First-principles data

* (100) NiSi₂P₃ surface in Imm2, No. 44, 7.0-Å-thick slab: WC (remark: doubtful) density of states N(E) averaged over approximately EF ± 0.2 eV 0.259 states/eV per atom